second intermediate in the aqueous cleavage of the Si-B bond of SiF3-BH3⁻ (a cluster model of boron-doped silicon) by HF2⁻, 3 further explicit waters, etchant at 1 mol/L, associative path; at this point: adduct; ωB97M-V/SMD//B3LYP-D4 (remark: continuum solvation is poor at so high a charge); Si–B(leaving group) Wiberg bond index 0.36; central Si atomic charge (IAO) 1.98 e; partial charge on the leaving boron from intrinsic atomic orbital analysis -0.31 e
second transition state in the aqueous cleavage of the Si-B bond of SiF3-BH3⁻ (a cluster model of boron-doped silicon) by F⁻, 3 further explicit waters, etchant at 1 mol/L, associative path; at this point: H transfer; ωB97M-V/SMD//B3LYP-D4 (remark: continuum solvation is poor at so high a charge); Si–B(leaving group) Wiberg bond index 0.68; central Si atomic charge (IAO) 1.78 e; partial charge on the leaving boron from intrinsic atomic orbital analysis -0.74 e